Calculated properties

- ferroelectric orthorhombic ZrO<sub>2</sub>(210) grown on orthorhombic CsS(011): r2SCAN+rVV10 with HSE06 band edges valence band discontinuity ΔE<sub>v</sub> (positive if higher in ZrO<sub>2</sub>) -2.38 eV, conduction band discontinuity ΔE<sub>c</sub> (positive if higher in ZrO<sub>2</sub>) 0.418 eV
- cubic CdF<sub>2</sub>(110) grown on monoclinic ZrS<sub>3</sub>(001): r2SCAN+rVV10 with HSE06 band edges valence band discontinuity ΔE<sub>v</sub> (positive if higher in CdF<sub>2</sub>) -1.74 eV, conduction band discontinuity ΔE<sub>c</sub> (positive if higher in CdF<sub>2</sub>) 1.51 eV
- cubic NaF(100) grown on cubic RbF(100): r2SCAN+rVV10 with HSE06 band edges valence band discontinuity ΔE<sub>v</sub> (positive if higher in NaF) -0.400 eV, conduction band discontinuity ΔE<sub>c</sub> (positive if higher in NaF) 0.694 eV
- Cmce Bi2TeO6(010) on F-43m BN(110): r2SCAN+rVV10 with HSE06 band edges valence band discontinuity ΔE<sub>v</sub> (positive if higher in Bi<sub>2</sub>TeO<sub>6</sub>) -0.608 eV, conduction band discontinuity ΔE<sub>c</sub> (positive if higher in Bi<sub>2</sub>TeO<sub>6</sub>) -3.43 eV
- Fm-3m LiCl(100) on P2/c InTaO4(110): r2SCAN+rVV10 with HSE06 band edges valence band discontinuity ΔE<sub>v</sub> (positive if higher in LiCl) 0.474 eV, conduction band discontinuity ΔE<sub>c</sub> (positive if higher in LiCl) 3.01 eV
- monoclinic Lu<sub>2</sub>SiO<sub>5</sub>(10-1) grown on monoclinic Y<sub>2</sub>SiO<sub>5</sub>(10-1), fit 2: r2SCAN+rVV10 with HSE06 band edges valence band discontinuity ΔE<sub>v</sub> (positive if higher in Lu<sub>2</sub>SiO<sub>5</sub>) 0.200 eV, conduction band discontinuity ΔE<sub>c</sub> (positive if higher in Lu<sub>2</sub>SiO<sub>5</sub>) 0.156 eV
- Fm-3m BaO(100) on Pm-3m CsBr(110), fit 2: r2SCAN+rVV10 with HSE06 band edges valence band discontinuity ΔE<sub>v</sub> (positive if higher in BaO) 2.08 eV, conduction band discontinuity ΔE<sub>c</sub> (positive if higher in BaO) -0.257 eV
- cubic SrF<sub>2</sub>(111) grown on β-YSF(0001): r2SCAN+rVV10 with HSE06 band edges valence band discontinuity ΔE<sub>v</sub> (positive if higher in SrF<sub>2</sub>) -3.31 eV, conduction band discontinuity ΔE<sub>c</sub> (positive if higher in SrF<sub>2</sub>) 2.22 eV
- rock-salt MgO(100) grown on tetragonal NdOBr(001): r2SCAN+rVV10 with HSE06 band edges (remark: 4f levels left out) valence band discontinuity ΔE<sub>v</sub> (positive if higher in MgO) 1.73 eV, conduction band discontinuity ΔE<sub>c</sub> (positive if higher in MgO) 2.93 eV
- cubic ZnSe(110) grown on half-Heusler LiZnP(110): r2SCAN+rVV10 with HSE06 band edges valence band discontinuity ΔE<sub>v</sub> (positive if higher in ZnSe) -0.911 eV, conduction band discontinuity ΔE<sub>c</sub> (positive if higher in ZnSe) -0.422 eV
- rock-salt KF(100) grown on orthorhombic Sr<sub>2</sub>Sn(100): r2SCAN+rVV10 with HSE06 band edges valence band discontinuity ΔE<sub>v</sub> (positive if higher in KF) -6.66 eV, conduction band discontinuity ΔE<sub>c</sub> (positive if higher in KF) 1.21 eV
- tetragonal ZnSnP<sub>2</sub>(110) grown on tetragonal InGaP<sub>2</sub>(100) [zincblende (110)]: r2SCAN+rVV10 with HSE06 band edges valence band discontinuity ΔE<sub>v</sub> (positive if higher in ZnSnP<sub>2</sub>) 0.0244 eV, conduction band discontinuity ΔE<sub>c</sub> (positive if higher in ZnSnP<sub>2</sub>) -0.0391 eV
- Pmc21 AlGaN2(010) [wurtzite (10-10)] on Cmc21 Al4CO4(110): r2SCAN+rVV10 with HSE06 band edges valence band discontinuity ΔE<sub>v</sub> (positive if higher in AlGaN<sub>2</sub>) -0.356 eV, conduction band discontinuity ΔE<sub>c</sub> (positive if higher in AlGaN<sub>2</sub>) -1.18 eV
- P4/nmm PbClF(001) on P4/nmm PrOCl(001): r2SCAN+rVV10 with HSE06 band edges (remark: 4f levels left out) valence band discontinuity ΔE<sub>v</sub> (positive if higher in PbClF) -0.534 eV, conduction band discontinuity ΔE<sub>c</sub> (positive if higher in PbClF) -2.14 eV
- P63/mmc WSe2(0001) on R-3m Bi2Te2S(0001): r2SCAN+rVV10 with HSE06 band edges valence band discontinuity ΔE<sub>v</sub> (positive if higher in WSe<sub>2</sub>) 0.336 eV, conduction band discontinuity ΔE<sub>c</sub> (positive if higher in WSe<sub>2</sub>) 1.52 eV
- rhombohedral CdCl<sub>2</sub>(0001) grown on orthorhombic K<sub>2</sub>PtS<sub>2</sub>(011): r2SCAN+rVV10 with HSE06 band edges valence band discontinuity ΔE<sub>v</sub> (positive if higher in CdCl<sub>2</sub>) -3.99 eV, conduction band discontinuity ΔE<sub>c</sub> (positive if higher in CdCl<sub>2</sub>) -1.53 eV
- cubic AgBr(110) grown on cubic AlAs(110), fit 2: r2SCAN+rVV10 with HSE06 band edges valence band discontinuity ΔE<sub>v</sub> (positive if higher in AgBr) -0.921 eV, conduction band discontinuity ΔE<sub>c</sub> (positive if higher in AgBr) -0.956 eV
- tetragonal AlInP<sub>2</sub>(100) [zincblende (110)] grown on cubic ZnSe(110): r2SCAN+rVV10 with HSE06 band edges valence band discontinuity ΔE<sub>v</sub> (positive if higher in AlInP<sub>2</sub>) 0.386 eV, conduction band discontinuity ΔE<sub>c</sub> (positive if higher in AlInP<sub>2</sub>) 0.231 eV
- cubic NaCl(100) grown on cubic CuI(110), fit 2: r2SCAN+rVV10 with HSE06 band edges valence band discontinuity ΔE<sub>v</sub> (positive if higher in NaCl) -2.61 eV, conduction band discontinuity ΔE<sub>c</sub> (positive if higher in NaCl) 1.52 eV
- hexagonal CdS(10-10) grown on orthorhombic BaZnOS(110): r2SCAN+rVV10 with HSE06 band edges valence band discontinuity ΔE<sub>v</sub> (positive if higher in CdS) -0.756 eV, conduction band discontinuity ΔE<sub>c</sub> (positive if higher in CdS) -1.94 eV
- cubic CaS(100) grown on orthorhombic CoAsS(010): r2SCAN+rVV10 with HSE06 band edges valence band discontinuity ΔE<sub>v</sub> (positive if higher in CaS) -0.0996 eV, conduction band discontinuity ΔE<sub>c</sub> (positive if higher in CaS) 1.51 eV
- hexagonal CuScO<sub>2</sub>(10-10) grown on hexagonal ScAl<sub>3</sub>C<sub>3</sub>(0001): r2SCAN+rVV10 with HSE06 band edges valence band discontinuity ΔE<sub>v</sub> (positive if higher in CuScO<sub>2</sub>) -3.07 eV, conduction band discontinuity ΔE<sub>c</sub> (positive if higher in CuScO<sub>2</sub>) -0.145 eV
- cubic GaP(110) grown on orthorhombic Sb<sub>2</sub>S<sub>3</sub>(100): r2SCAN+rVV10 with HSE06 band edges valence band discontinuity ΔE<sub>v</sub> (positive if higher in GaP) 0.720 eV, conduction band discontinuity ΔE<sub>c</sub> (positive if higher in GaP) 1.15 eV
- Ruddlesden-Popper Ca<sub>3</sub>Ti<sub>2</sub>O<sub>7</sub>(100) grown on defect chalcopyrite ZnAl<sub>2</sub>Se<sub>4</sub>(100): r2SCAN+rVV10 with HSE06 band edges valence band discontinuity ΔE<sub>v</sub> (positive if higher in Ca<sub>3</sub>Ti<sub>2</sub>O<sub>7</sub>) 1.53 eV, conduction band discontinuity ΔE<sub>c</sub> (positive if higher in Ca<sub>3</sub>Ti<sub>2</sub>O<sub>7</sub>) 2.33 eV
- Fm-3m KCl(100) on F-43m InSb(110): r2SCAN+rVV10 with HSE06 band edges valence band discontinuity ΔE<sub>v</sub> (positive if higher in KCl) -3.76 eV, conduction band discontinuity ΔE<sub>c</sub> (positive if higher in KCl) 2.74 eV
- cubic KMgF<sub>3</sub>(110) grown on cubic La<sub>2</sub>Hf<sub>2</sub>O<sub>7</sub>(110): r2SCAN+rVV10 with HSE06 band edges valence band discontinuity ΔE<sub>v</sub> (positive if higher in KMgF<sub>3</sub>) -3.67 eV, conduction band discontinuity ΔE<sub>c</sub> (positive if higher in KMgF<sub>3</sub>) 0.225 eV
- monoclinic YTaO<sub>4</sub>(001) grown on monoclinic Y<sub>2</sub>MoO<sub>6</sub>(010), fit 2: r2SCAN+rVV10 with HSE06 band edges valence band discontinuity ΔE<sub>v</sub> (positive if higher in YTaO<sub>4</sub>) -0.408 eV, conduction band discontinuity ΔE<sub>c</sub> (positive if higher in YTaO<sub>4</sub>) 1.89 eV
- perovskite CaSnO<sub>3</sub>(010) grown on cubic SrTiO<sub>3</sub>(100): r2SCAN+rVV10 with HSE06 band edges valence band discontinuity ΔE<sub>v</sub> (positive if higher in CaSnO<sub>3</sub>) -0.656 eV, conduction band discontinuity ΔE<sub>c</sub> (positive if higher in CaSnO<sub>3</sub>) 0.216 eV
- P63mc CdSe(10-10) on C2/m As2Te3(001): r2SCAN+rVV10 with HSE06 band edges valence band discontinuity ΔE<sub>v</sub> (positive if higher in CdSe) -0.785 eV, conduction band discontinuity ΔE<sub>c</sub> (positive if higher in CdSe) 0.00692 eV
- hexagonal GaN(10-10) grown on orthorhombic YFeO<sub>3</sub>(110): r2SCAN+rVV10 with HSE06 band edges valence band discontinuity ΔE<sub>v</sub> (positive if higher in GaN) 0.826 eV, conduction band discontinuity ΔE<sub>c</sub> (positive if higher in GaN) 0.395 eV
- cubic SrTiO<sub>3</sub>(100) grown on stannite Ag<sub>2</sub>ZnSnS<sub>4</sub>(001): r2SCAN+rVV10 with HSE06 band edges valence band discontinuity ΔE<sub>v</sub> (positive if higher in SrTiO<sub>3</sub>) -1.48 eV, conduction band discontinuity ΔE<sub>c</sub> (positive if higher in SrTiO<sub>3</sub>) 0.529 eV
- cubic BaF<sub>2</sub>(110) grown on rhombohedral RbSmSe<sub>2</sub>(10-14), fit 2: r2SCAN+rVV10 with HSE06 band edges (remark: 4f levels left out) valence band discontinuity ΔE<sub>v</sub> (positive if higher in BaF<sub>2</sub>) -5.23 eV, conduction band discontinuity ΔE<sub>c</sub> (positive if higher in BaF<sub>2</sub>) 1.10 eV